Crystal	Case	Functional	Remark	Magnitude of the difference between its faces' vacuum levels [eV]
freestanding Hf₀.₅Zr₀.₅O₂ membrane with (011) faces and 8 cation layers, derived from the monoclinic P21/c polymorph	layer-by-layer Hf/Zr alternation, 3 O per surface exchanged for F (2 F per O) in a 38 Å² cell	PBEsol on r2SCAN+rVV10 geometries	not checked against measurements	0.01